Simulation summary

| formula | symmetry | theory | result |
|---|---|---|---|
| Ir2MgSi2 | #139 | r²SCAN | 5d-projected local density of states at the Fermi level per eV per iridium atom 0.36; 3p-projected local density of states at the Fermi level per eV per silicon atom 0.21 |
| antiperovskite Ba3SnO | Pm-3m | r2SCAN+rVV10 | 5d-projected local density of states at the Fermi level per eV per barium atom 0.029; 5s-projected local density of states at the Fermi level per eV per tin atom 0.00; 5p-projected local density of states at the Fermi level per eV per tin atom 0.021; 2p-projected local density of states at the Fermi level per eV per oxygen atom 0.00 |
| TbPdGe2 | Immm | r²SCAN | 5d-projected local density of states at the Fermi level per eV per terbium atom 0.48; 4d-projected local density of states at the Fermi level per eV per palladium atom 0.19; 4s-projected local density of states at the Fermi level per eV per germanium atom 0.039; 4p-projected local density of states at the Fermi level per eV per germanium atom 0.25 |
| CuRuZn4 | #65 | r²SCAN | 4d-projected local density of states at the Fermi level per eV per ruthenium atom 0.70; 3d-projected local density of states at the Fermi level per eV per copper atom 0.061; 3d-projected local density of states at the Fermi level per eV per zinc atom 0.011 |
| Ba3GaMg | #63 | r2SCAN+rVV10 | 5d-projected local density of states at the Fermi level per eV per barium atom 0.61; 4s-projected local density of states at the Fermi level per eV per gallium atom 0.021; 4p-projected local density of states at the Fermi level per eV per gallium atom 0.70 |
| C2Ti3V | #74 | r²SCAN | 3d-projected local density of states at the Fermi level per eV per titanium atom 0.66; 3d-projected local density of states at the Fermi level per eV per vanadium atom 0.70; 2p-projected local density of states at the Fermi level per eV per carbon atom 0.051 |
| AgCu2Pd2Y | #44 | r²SCAN | 4d-projected local density of states at the Fermi level per eV per yttrium atom 0.40; 4d-projected local density of states at the Fermi level per eV per palladium atom 0.12; 3d-projected local density of states at the Fermi level per eV per copper atom 0.073; 4d-projected local density of states at the Fermi level per eV per silver atom 0.022 |
| C2ScV | #194 | r²SCAN | 3d-projected local density of states at the Fermi level per eV per scandium atom 0.32; 3d-projected local density of states at the Fermi level per eV per vanadium atom 0.82; 2p-projected local density of states at the Fermi level per eV per carbon atom 0.058 |
| Ag6In6La | #71 | r²SCAN | 5d-projected local density of states at the Fermi level per eV per lanthanum atom 0.63; 4f-projected local density of states at the Fermi level per eV per lanthanum atom 0.095; 4d-projected local density of states at the Fermi level per eV per silver atom 0.041; 5s-projected local density of states at the Fermi level per eV per indium atom 0.061; 5p-projected local density of states at the Fermi level per eV per indium atom 0.28 |
| Sc6Zr3In | P21/m | r²SCAN | 3d-projected local density of states at the Fermi level per eV per scandium atom 0.71; 4d-projected local density of states at the Fermi level per eV per zirconium atom 0.76; 5s-projected local density of states at the Fermi level per eV per indium atom 0.030; 5p-projected local density of states at the Fermi level per eV per indium atom 0.23 |
| Fe12P7Ti2 | #174 | r²SCAN | 3d-projected local density of states at the Fermi level per eV per titanium atom 0.43; 3d-projected local density of states at the Fermi level per eV per iron atom 0.41; 3p-projected local density of states at the Fermi level per eV per phosphorus atom 0.041 |
| Sc8MnAl2 | Immm | r²SCAN | 3d-projected local density of states at the Fermi level per eV per scandium atom 0.84; 3d-projected local density of states at the Fermi level per eV per manganese atom 0.43; 3p-projected local density of states at the Fermi level per eV per aluminum atom 0.19 |